With r2SCAN meta-GGA, we obtain for Va_Bi^0 in Bi2O2S (I4/mmm) (25-atom cell) a net spin magnetisation per cell of 2.999 Bohr magnetons and a maximum spin magnetic moment on a single atom of 0.319 Bohr magnetons.

With r2SCAN meta-GGA, we obtain for Va_Ta^0 in Ta2Si (Fm-3m) (24-atom cell) a N(E) within ~0.4 eV of EF of 0.565 states/eV per atom.

With DFT (PBEsol), we obtain for SnSeS(110) (Imma) (5.3 Å film) an ionization energy of 5.7 eV.

With HSE06@PBE, we obtain for an atomically thin sheet of ordered In0.5Ga0.5Se (R3m) (1 layer) a computed electronic band gap of 2.4 eV.

With DFT (PBEsol), we obtain for Au2O3(010) (Fdd2) (6.4 Å film) an ionization energy of 6.6 eV.

Calculations on orthorhombic MgGeN2(010) (Pna21) (6.7 Å film) with DFT (PBE) yield an E_vac − E_CBM of 3.5 eV.

With DFT (PBEsol), we obtain for a thin (10-10)-oriented layer of GaN (about 8 Å thick, with B for the outermost Ga) an ionization energy of 6.0 eV.

Experimentally, CaSn (Cmcm) has a formation enthalpy of -38 kcal/mol, or -0.824 eV/atom (298 K). With PET-OMat-S (machine-learned potential), we obtain for CaSn (Cmcm) a ΔEf of -0.7 eV atom⁻¹.

Calculations on Va_N^0 in Hf3C2N (Immm) (30-atom cell, from the pure elements) with PET-OMat-S (machine-learned potential) yield an E_form of 3.6 eV.

With SCAN, we obtain for ordered Sn0.5Ge0.5O2(100) (Pmn21) (9.3 Å film) an E_vac − E_CBM of 6.3 eV.

Calculations on the (110) surface of GeSiO4 (C2221) (15.2 Å film) with HSE06@PBE yield an ionization energy of 9.6 eV.

Calculations on the (110) surface of GaSb (P4/mmm) (11.6 Å film) with DFT (PBE) yield a specific surface energy of 0.3 J m-2.

Calculations on Se_Cl in rock-salt LiCl (1 in 27) with DFT (PBEsol) yield a substitution energy E_sub of 3.6 eV.

With DFT (PBE), we obtain for Hf4AgZnAl2Ga4 (P-1) a volume per atom of 17 Å³/atom.

With DFT (PBEsol), we obtain for CdZn3SO3 (Pm) (under +1.5% of biaxial strain in the (001) plane (on the ordered crystal's own axes)) a cell parameter a of 5.555 Å, a b-axis length of 3.516 Å and a c of 6.127 Å.

Experiment gives RuO2 (P42/mnm) a work function of 4.95 eV (uniformly oxidised above 600 C). With DFT (PBEsol), we obtain for rutile RuO2(001) (6.2 Å film) a vacuum work function of 4.5 eV.